Computed values

| Crystal | Space group | Case | Method | Remark | Result |
|---|---|---|---|---|---|
| quartz (silica) | P3221 | H-O pair (H_{i}–O_{i}), spin state with total moment 0 μB for defect charge +1 and 1 μB for defect charge 0, metastable form of the defect at charge 0 | DD-r2SCAN | a lower electronic state was found; such values missed their lab check | relaxation energy in charge state +1, from the equilibrium geometry of charge state 0 3.99 eV; relaxation energy in charge state 0, from the equilibrium geometry of charge state +1 5.87 eV |
| an isolated pair of neutral Li and V atoms | - | lowest electronic state found, relative to the separate atoms | scalar-relativistic Hartree-Fock | not checked against measurements | interatomic potential energy U(r) at r = 2.2 Å 0.770 eV |
| unmodified HfO2(-111) in the monoclinic phase | - | ordered monolayer of the phosphonic acid C11H25O3P (R-PO(OH)2 → RPO3H* + H*, R = undecyl, H* on a surface anion), packing density 2.29 molecules/nm², 1 per supercell | rev-vdW-DF2 | not checked against measurements; protons moved, so the layer isn't quite the equation's product | reaction energy per molecule relative to the uncoated surface and gas-phase molecules (negative = favorable) -4.33 eV; area-normalized reaction energy with respect to the uncoated substrate and the vapor (negative values favorable) -9.9 eV/nm² |
| the gas-phase dissociative electron attachment e⁻ + TaClBr → TaCl + Br⁻ | - | - | B2GP-PLYP-D3(BJ)//ωB97X-D3(BJ) | not checked against measurements; includes a large, rough spin-orbit shift; a ground state's spin is unsure; spin-contaminated | thermochemical threshold at 0 K 1.28 eV |